First-principles data

Compound & Space group & Method & Remark & Hole eff. mass (directional harmonic avg.) [m_0] \\
\hline
Cs$_2$ScAlC$_4$O$_{12}$ & No. 2 & r2SCAN & doubtful & 3.906 \\